## amorphous Ga2O3, Ga atom (bonded to 5 O; 3.64 Å from the defect) at an O vacancy with one H 2.3 Å away (charge -1; as H on metal; the missing O was bonded to 3 Ga; the metals nearest to the vacant site are Ga at 1.0 Å, Ga at 1.7 Å, Ga at 3.0 Å, Ga at 3.5 Å and Ga at 3.6 Å)
r2SCAN results
remark: not checked against measurements; a learned potential made the glass; metals trap two of the electrons; includes a lasting rearrangement of the glass; without the cell's charged background, about 0.2 eV higher per unit of positive charge; with the core hole its sign may differ
initial-state Ga 1s binding-energy shift (relative to its element's mean in the defect-free film): 0.20 eV
initial-state Ga 1s binding-energy shift (relative to the same atom without the defect): -0.17 eV

## a-InGaZnO (In:Ga:Zn = 1:4:1), Ga atom (bonded to 4 O; 3.52 Å from the defect) at an O vacancy holding one H (charge -1; as H on metal; the missing O was bonded to 3 Ga; nearest metals Ga at 1.7 Å, Ga at 1.7 Å, Ga at 1.7 Å, Ga at 3.5 Å and Ga at 3.7 Å)
r2SCAN results
remark: not checked against measurements; a learned potential made the glass; metals trap two of the electrons, and in HSE06 such forms are almost never as stable as charge +1; without the cell's charged background, about 0.2 eV higher per unit of positive charge; with the core hole its sign may differ
initial-state Ga 1s binding-energy shift (relative to its element's mean in the defect-free film): -0.48 eV
initial-state Ga 1s binding-energy shift (relative to the same atom without the defect): -0.17 eV

## a-InGaO (In:Ga = 1:1), Ga atom (bonded to 5 O; 3.22 Å from the defect) at interstitial H (charge +1; as a hydroxyl; nearest metals Ga at 2.5 Å, In at 2.6 Å, Ga at 2.6 Å, Ga at 2.7 Å and In at 2.8 Å)
r2SCAN results
remark: not checked against measurements; a learned potential made the glass; includes a lasting rearrangement of the glass; without the cell's charged background, about 0.2 eV higher per unit of positive charge; with the core hole its sign may differ
initial-state Ga 1s binding-energy shift (relative to its element's mean in the defect-free film): -0.09 eV
initial-state Ga 1s binding-energy shift (relative to the same atom without the defect): 0.14 eV

## a-GaZnO (Ga:Zn = 2:1), Ga atom (bonded to 4 O; 3.65 Å from the defect) at an O vacancy with one H 2.5 Å away (charge -1; as H on metal; the missing O was bonded to 2 Ga and 2 Zn; the metals nearest to the vacant site are Zn at 1.6 Å, Ga at 2.1 Å, Ga at 2.2 Å, Zn at 2.4 Å and Ga at 3.6 Å)
r2SCAN results
remark: not checked against measurements; a learned potential made the glass; metals trap two of the electrons; without the cell's charged background, about 0.2 eV higher per unit of positive charge; with the core hole its sign may differ
initial-state Ga 1s binding-energy shift (relative to its element's mean in the defect-free film): 0.08 eV
initial-state Ga 1s binding-energy shift (relative to the same atom without the defect): 0.06 eV

## amorphous In-Ga oxide (In:Ga = 1:5), Ga atom (bonded to 4 O; 3.84 Å from the defect) at interstitial H (charge +1; as a hydroxyl; nearest metals Ga at 2.4 Å, In at 2.6 Å, Ga at 2.7 Å, Ga at 2.9 Å and Ga at 3.0 Å)
r2SCAN results
remark: not checked against measurements; a learned potential made the glass; without the cell's charged background, about 0.2 eV higher per unit of positive charge; with the core hole its sign may differ
initial-state Ga 1s binding-energy shift (relative to its element's mean in the defect-free film): -0.24 eV
initial-state Ga 1s binding-energy shift (relative to the same atom without the defect): -0.01 eV

## a-GaZnO (Ga:Zn = 5:1), Ga atom (bonded to 4 O; 2.74 Å from the defect) at interstitial H (charge -1; as H on metal; nearest metals Ga at 1.5 Å, Zn at 2.2 Å, Ga at 2.7 Å, Ga at 3.0 Å and Ga at 3.3 Å)
r2SCAN results
remark: not checked against measurements; a learned potential made the glass; usually not the lowest form at this charge; includes a lasting rearrangement of the glass; without the cell's charged background, about 0.2 eV higher per unit of positive charge; with the core hole its sign may differ
initial-state Ga 1s binding-energy shift (relative to its element's mean in the defect-free film): -0.46 eV
initial-state Ga 1s binding-energy shift (relative to the same atom without the defect): -0.41 eV